DFT results

We ran HSE06 on Si hopping along Si⁰-Si²⁺-O at a rough Si(001)/SiO2 interface (entry 30: Si-Si 2.35 Å, Si-O-Si 144°) and found that its formation energy relative to the atom in crystalline Si is 4.25 eV.